Within r2SCAN meta-GGA, In2Zn2O5 (R3m, No. 160) is found to have a K0 of 154 GPa.
Within r2SCAN meta-GGA, YAu2In (P63/mmc) is found to have a K0 of 103 GPa.